r2SCAN meta-GGA run on intermetallic Li3Cu [Pnma] finished: total magnetic moment per atom = 0.00 Bohr magnetons per atom
r2SCAN meta-GGA run on Ca4HoAl15 [R-3m] (remark: 4f moments left out) finished: total magnetic moment per atom = 0.00 Bohr magnetons per atom
r2SCAN+rVV10 run on Mg6As3P [P42/nmc] finished: total magnetic moment per atom = 0.00 Bohr magnetons per atom
r2SCAN meta-GGA run on MgZn2Al3Sb3Te3 [Pmn21] finished: total magnetic moment per atom = 0.00 Bohr magnetons per atom
r2SCAN+rVV10 run on VO(AsO4) [P4/n] finished: total magnetic moment per atom = 0.00 Bohr magnetons per atom
r2SCAN meta-GGA run on Sr8Zr2Ta19Fe19Co2Sb21S8 [P3m1] (remark: the magnetic order is undecided) finished: total magnetic moment per atom = 0.00 Bohr magnetons per atom
r2SCAN meta-GGA run on CdZnSb3As [P21/c] finished: total magnetic moment per atom = 0.00 Bohr magnetons per atom
r2SCAN+U run on Ni17O24 [P2/m] finished: total magnetic moment per atom = 0.00 Bohr magnetons per atom
optB86b-vdW run on PoTe2 [P-3m1] finished: total magnetic moment per atom = 0.00 Bohr magnetons per atom
r2SCAN meta-GGA run on WB6C6N6 [R-3] finished: total magnetic moment per atom = 0.00 Bohr magnetons per atom
r2SCAN+D4 run on AuCl [P3221] finished: total magnetic moment per atom = 0.00 Bohr magnetons per atom
HSEsol run on MgAl2Te4 (magnesium aluminum telluride) [I-4] finished: total magnetic moment per atom = 0.00 Bohr magnetons per atom
DFT (PBEsol) run on intermetallic TiVTc4 [P4/mmm] finished: total magnetic moment per atom = 0.00 Bohr magnetons per atom
r2SCAN+rVV10 run on RbErCdCl6 [P312] (remark: 4f moments left out) finished: total magnetic moment per atom = 0.00 Bohr magnetons per atom
r2SCAN meta-GGA run on Ag3Sc2V3O12 [Ia-3d] finished: total magnetic moment per atom = 0.00 Bohr magnetons per atom
r2SCAN+U run on K4Cu3O2(BO3) [Pmmn] finished: total magnetic moment per atom = 0.00 Bohr magnetons per atom
r2SCAN meta-GGA run on intermetallic HfNbCu [P4/nmm] finished: total magnetic moment per atom = 0.00 Bohr magnetons per atom
r2SCAN meta-GGA run on Hf7C5Cl4 [P3m1] finished: total magnetic moment per atom = 0.00 Bohr magnetons per atom
r2SCAN+U run on Cu3SnO4 [C2/m] finished: total magnetic moment per atom = 0.00 Bohr magnetons per atom
r2SCAN+rVV10 run on Ag2HgGeTe3S [Cm] finished: total magnetic moment per atom = 0.00 Bohr magnetons per atom
r2SCAN meta-GGA run on intermetallic Ti2Pd2In [P4/mbm] (remark: the magnetic order is undecided) finished: total magnetic moment per atom = 0.09 Bohr magnetons per atom
r2SCAN meta-GGA run on LiIn4Se5 (lithium indium selenide) [I4/m] finished: total magnetic moment per atom = 0.00 Bohr magnetons per atom
DFT (PBEsol) run on BiAuTe2 (bismuth gold telluride) [R3m] finished: total magnetic moment per atom = 0.00 Bohr magnetons per atom
r2SCAN+rVV10 run on BaAs2O6 [C2] finished: total magnetic moment per atom = 0.00 Bohr magnetons per atom